[transition-state theory on optB88-vdW//r2SCAN+rVV10] Cu(111) (clean surface), reaction [C6H5S]* + Ru(EtCp)2 → EtCp* + [C6H5S]Ru(EtCp) (Ru(EtCp)2 = bis(ethylcyclopentadienyl)ruthenium) at a full inhibitor layer of benzenethiol (bound by PhSH → C6H5S* + ½ H2; 5.4 per nm²), 1.48 nm² cell, gas at 10 Pa (remark: not checked against measurements; a surface atom is drawn up, over an unknown barrier; an inhibitor lifts off the surface, over an unknown barrier; an unconfirmed saddle; with estimated vibrations): lg(r_net / s⁻¹) per site, competing pathways excluded, T = 150 °C = -36.8, lg(r_net / s⁻¹) per site, competing pathways excluded, T = 250 °C = -29.2, lg(r_net / s⁻¹) per site, competing pathways excluded, T = 350 °C = -24.0
[DFT-r2SCAN] ordinary oxygen site in the vicinity of the interface of amorphous HfO2 on amorphous InGaZnO4, 1.4 Å into the amorphous InGaZnO4 from interface 1, total charge +1, reaction: O-H → H on another O, sought towards the channel's middle (remark: one path at one site in one model; not checked against measurements): forward energy barrier = 0.44 eV
[r2SCAN+rVV10//rev-vdW-DF2] loss of one H atom from adsorbed CH3C(CH)C(CH)CH3 to the Ru(10-11) surface, leaving CH3C(C)C(CH)CH3* and H* (remark: not checked against measurements): energy of reaction with all species adsorbed separately = -0.70 eV
[DFT-r2SCAN] indium monoarsenide (space group F-43m), Cu interstitial at a (110) APB, after sliding sideways from the ideal structure, charge +1: copper Bader net charge at the most energetically favourable site within the fault = 0.19 e, d_NN(Cu), lowest-energy fault site = 2.489 Å, net atomic charge of Cu from Bader analysis, far from the fault = 0.21 e, shortest interatomic distance to Cu at a site far from the fault = 2.495 Å
[RPBE on r2SCAN geometries] an extra Ru atom in amorphous Ti37Al27C36, relaxed from the largest voids, mean over sites (remark: the same calculation in r2SCAN missed its lab check; a learned potential made the glass; the glass settled further at some sites; single hops understate the barrier to diffusion): lowest barrier for a single hop = 0.93 eV, solution energy at the easiest hop's saddle against bulk Ru = 0.06 eV
[binary-encounter-Bethe (BEB) theory on Hartree-Fock orbitals with an ωB97M-V threshold] gaseous InCl3(OMe2), name: trichloro(dimethyl ether)indium (remark: not checked against measurements): total electron-impact ionization cross section at 100 eV = 19.0 Å², total electron-impact ionization cross section at 200 eV = 15.3 Å², total electron-impact ionization cross section at 500 eV = 9.18 Å², total electron-impact ionization cross section at 1000 eV = 5.61 Å²
[DFT-HSE06] cristobalite-like germanium(IV) selenide (space group I-42d), F_Se (remark: this method missed its lab check): highest stable charge state = 1 e, lowest stable charge state = -1 e
[RPBE] a 3-atom Co cluster on Al(111), lowest form found, unreacted with the surface (remark: the same calculation in r2SCAN+rVV10 missed its lab check; rests on an intact structure that is metastable against reacting with the surface): per-atom dissociation energy of the supported cluster into isolated adatoms = 0.43 eV, adatom detachment energy (one atom, final state an isolated adatom) = 0.82 eV, formation energy per atom with respect to bulk metal = 0.79 eV, binding energy per atom relative to free atoms (positive = bound) = 3.56 eV
[HSE06-D3(BJ)//r2SCAN+rVV10] hydrogen-covered silicon (001)-2×1 surface with its in-plane lattice parameter changed by −1.5%, reaction H* + H* → H2(g) (recombinative desorption) with one atom from each of two neighbouring top atoms that aren't dimerised (SiH-H and SiH-H), 2.29 nm² cell (remark: not checked against measurements): ΔE_rxn (separated products) = 0.19 eV, ΔE_r to the adsorbed product state, prior to desorption = 0.14 eV, desorption energy of the gaseous product = 0.06 eV
[DFT-r2SCAN] low-density non-crystalline InGaZnO4 (mass density 5.53 g/cm³), 10 non-hydroxyl O atoms (those within 4 Å of the defect) at interstitial H (charge -1; as a hydroxyl; nearest metals Zn at 2.5 Å, Zn at 2.5 Å, In at 2.6 Å, Ga at 2.7 Å and Ga at 2.9 Å) (remark: not checked against measurements; a learned potential made the glass; metals trap two of the electrons, and in HSE06 such forms are almost never as stable as charge +1; without the cell's charged background, about 0.2 eV higher per unit of positive charge): average defect-induced change in the initial-state O 1s binding energy of the same atoms = -0.06 eV
[PBEsol on rescaled r2SCAN geometries] nickel monoaluminide (space group Pm-3m), suspended 0.94 nm diameter [110]-oriented nanowire, 24 atoms per repeat, as Al12Ni12: N(E_F) = 0.543 states/(eV atom)
[r2SCAN with HSE06 band edges] C (space group Fd-3m), Li on C's site: ZPL energy for electron capture by the 0 charge state = 2.79 eV, relaxation energy for electron capture in charge state 0 = 0.15 eV, average phonon energy for electron capture in charge state 0 = 124 meV, HR factor S, lower limit (e⁻ capture, charge state 0) = 1.2, classical CC-diagram barrier to nonradiative electron trapping by a defect of charge 0 = 11.50 eV, PL FWHM (300 K, electron capture, initial charge 0) = 0.32 eV
[r2SCAN-D4//ωB97X-D3(BJ)] gas-phase dissociative ionization e⁻ + Ta(OMe)5 → Ta(OMe)4 + OCH3⁺ (rearranged) + 2 e⁻ (remark: not checked against measurements): thermochemical onset at 0 K = 11.72 eV
[RPBE//r2SCAN+rVV10] InF3(01-12), reaction In* + 3 F* + 3 SiI4(g) → In vacancy + InI3(g) + 3 SiFI3(g) at a top In atom (originally bonded to 6 F), 1.17 nm² cell (remark: r2SCAN+rVV10 missed its lab check on which materials etch): overall reaction energy per atom removed = -0.79 eV
[transition-state theory on ωB97M-V//r2SCAN+rVV10] hydroxylated m-ZrO2(001) with 7.5 bridging OH groups per nm², reaction O-H* + O-Hf(NEtMe)3* → (O)2Hf(NEtMe)2* + HNEtMe (later ligand exchange; following O-H* + Hf(NEtMe)4 → O-Hf(NEtMe)3* + HNEtMe; the grafted Hf is bonded to two O and one OH of the surface), 1.07 nm² cell (remark: r2SCAN+rVV10 missed its lab check on barriers): log10(k/s⁻¹) at 100 °C = 6.6, log10(k/s⁻¹) at 200 °C = 7.9, log10(k/s⁻¹) at 300 °C = 8.8, log10(k/s⁻¹) at 400 °C = 9.4
[r2SCAN+rVV10] SiCl4 on F-functionalized α-cristobalite SiO2(101) (4.9 F per nm²), coverage 0.61 per nm², intact: shortest adsorbate-surface Cl(ads)···Si(surf) contact (non-bonded) = 3.69 Å, maximum change in Si–Cl bond length upon adsorption = 0.010 Å
[DFT-PBEsol] CuAu-I ordered InGaAs2 (space group P-4m2), C migration by the interstitial mechanism, an ordered alloy, path: the lowest for long-range travel within one plane, charge +2 (remark: a rival form or path lies close; not checked against measurements): lowest principal value of the migration dipole tensor, P_saddle − ⟨P_ground⟩ with the ground state averaged over its orientations (positive when it dilates the lattice) = -4.4 eV, middle principal value of the elastic dipole difference between the transition state and the orientational average of the ground state, positive for expansion = 3.8 eV, max. principal value of the migration dipole tensor, transition state minus orientational average of the ground state (> 0 for expansion) = 5.4 eV
[r2SCAN-D4//rev-vdW-DF2] solid Mo2(C8H18N2)3 (C8H18N2 has SMILES CC(C)[N-]CC[N-]C(C)C), molecular crystal, space group C2/c, 2 formula units per primitive cell (remark: the same calculation in rev-vdW-DF2 missed its lab check on differences between like compounds): static sublimation energy without vibrational contributions = 129.9 kJ mol⁻¹, subl. enthalpy (298 K, ΔE_static − 2RT approximation) = 124.9 kJ mol⁻¹, D4 contribution to ΔE_sub (static) = 96.8 kJ mol⁻¹
[CCSD(T)//ωB97X-D3(BJ)] fragmentation of CuS into copper and sulfur atoms in the vapor phase (remark: not checked against measurements): bond strength (BDE, 0 K) = 2.87 eV
[DD-PBE0 on r2SCAN geometries] an extra Ga atom in amorphous Si2N2O, charge +3, Fermi level at mid-gap, mean over cells' lowest sites (remark: not checked against measurements; a learned potential made the glass; the guest binds to a flaw of the glass in some cells): solution energy relative to an isolated Ga atom = 1.76 eV
[ωB97M-V//ωB97X-D3(BJ)] gaseous SeO2F2, name: difluorodioxoselenium: cation relaxation energy (E_relaxed − E_neutral geometry) = -0.56 eV, E(anion//anion) − E(anion//neutral) = -1.98 eV
[DFT-HSE06] ZrSiO4 (space group I41/amd), K on Zr's site (remark: this charge state isn't settled): r_min(K–O), charge state q = +1 = 2.36 Å, Δr(K) from the lattice site, q = +1 = 0.35 Å, r_min(K–O), charge state q = -1 = 2.29 Å, Δr(K) from the lattice site, q = -1 = 0.20 Å, r_min(K–O), charge state q = -3 = 2.34 Å, Δr(K) from the lattice site, q = -3 = 0.00 Å
[DFT (LDA)] w-AlN:La with La at 16.7% of cation sites, (0001) film at -3% biaxial strain, one quasi-random Al40La8N48 cell (remark: the same calculation in r2SCAN+rVV10 missed its lab check): ε_xx^∞ (x ⊥ c) = 5.59, ion-clamped dielectric constant parallel to c = 5.80
[optB88-vdW//rev-vdW-DF2] Al(C2H5)2(hfac) adsorbed on Al-terminated θ-CuAl2(001), hfac: hexafluoroacetylacetonate (remark: the same calculation in rev-vdW-DF2 missed its lab check on binding energies): harmonic Gibbs free energy of adsorption at 10 Pa and 200 °C = -1.25 eV, harmonic Gibbs free energy of adsorption at 10 Pa and 300 °C = -0.91 eV, harmonic Gibbs free energy of adsorption at 10 Pa and 400 °C = -0.58 eV
[r2SCAN on r2SCAN+rVV10 geometries] Si0.5Ge0.5(100)-(2×1), with one H on each dimer atom, reacted hexafluorobutadiene (inserted into a surface Ge-Si bond), coverage 0.82 per nm² (remark: one random arrangement of the alloy; other products may be lower): vacuum level (VL) shift due to the adsorbate, referenced to the adsorbate-free surface = 0.56 eV
[r2SCAN+rVV10] antipolar o-HfO2 (100) film (Pbca, freestanding, 6 cation layers thick), indexed on a 10.0 × 5.2 × 5.0 Å cell, with 2 NH3 taken up on each face per 26 Å² cell (remark: not checked against measurements; sensitive to the arrangement of H): magnitude of the vacuum-level offset between the two faces = 0.00 eV, shift in bulk-based ionization potential from the bare-slab value (averaged over both surfaces) = -2.58 eV
[HSE06 + Boltzmann transport with a constant mean free path] TiNiSi-type LaPtSn, r2SCAN structure, axes b < a < c (remark: the same calculation in r2SCAN missed its lab check; the mean Hall coefficient's sign depends on the scattering that is assumed; so anisotropic that a polycrystal's value can lie far from the mean): effective carrier density derived from the magnitude of the averaged Hall coefficient at 295 K = 5.61 ×10²² cm⁻³, carrier Hall mobility normalised to a mean free path of 1 nm at 295 K = 0.524 cm² V⁻¹ s⁻¹
[RPBE] H2O adsorbed on bare θ-TaN(0001), ending in Ta, coverage 1.12 per nm², reacted: split into O (on Ta) and 2 × H (on Ta), 2 O-H bonds opened (remark: the same calculation in r2SCAN+rVV10 missed its lab check; the surface is metastable, as it has a lower form; other products may be lower): reactive adsorption energy from the gas (negative if exothermic) = -4.71 eV
[DFT-r2SCAN] wurtzite-phase GaN, (0001) film at 0% biaxial strain, single domain (remark: not checked against measurements): stiffness tensor element c11 = 362 GPa, stiffness tensor element c12 = 132 GPa, stiffness tensor element c13 = 95 GPa, stiffness tensor element c33 = 399 GPa, stiffness tensor element c44 = 98 GPa
[DFT-r2SCAN] ordered Hf0.5Zr0.5O2 (space group Pc), Mg_Hf, polar orthorhombic phase, Hf and Zr in alternate (001) planes, charge -2, atom: O with 2 Zr at 2.07 to 2.21 Å, 1 Hf at 2.15 Å and 1 Mg at 2.29 Å, 2.3 Å from the defect: net Bader charge on O in the ground state = -1.37 e, shift in the QTAIM atomic charge of O from its value in the defect-free crystal = -0.03 e
[LAK on r2SCAN geometries] amorphous indium gallium zinc oxide with an atomic ratio of In:Ga:Zn = 2:1:3, In atom (neighbours O at 2.07, 2.10, 2.20, 2.26 and 2.31 Å; nearest metal Zn at 3.18 Å; 5.22 Å from the defect) at an O vacancy (charge +1; the missing O was bonded to 1 Ga and 3 Zn; nearest metals Ga at 1.8 Å, Zn at 1.9 Å, Zn at 2.4 Å, Zn at 2.4 Å and Zn at 3.3 Å) (remark: not checked against measurements; a learned potential made the glass; it may ionize in a larger cell; the isotropic part lacks core polarization; this form is never the stable one in HSE06): ¹¹⁵In isotropic hyperfine coupling constant = 57.6 MHz, principal hyperfine parameter A_ii of ¹¹⁵In (smallest in magnitude) = 56.3 MHz, ¹¹⁵In HFCC (intermediate-magnitude principal component) = 56.4 MHz, ¹¹⁵In hyperfine coupling tensor principal component (largest in magnitude) = 60.0 MHz
[binary-encounter-Bethe (BEB) theory on Hartree-Fock orbitals with an ωB97M-V threshold] gaseous Co(NH2), name: amidocobalt (remark: not checked against measurements; Hartree-Fock's electronic state may differ from DFT's; spin-contaminated): ionization rate constant K_iz for Maxwellian electrons at T_e = 2 eV = 6e-16 m³/s, ionization rate constant K_iz for Maxwellian electrons at T_e = 3 eV = 3.1e-15 m³/s, ionization rate constant K_iz for Maxwellian electrons at T_e = 5 eV = 1.3e-14 m³/s, ionization rate constant K_iz for Maxwellian electrons at T_e = 10 eV = 5.2e-14 m³/s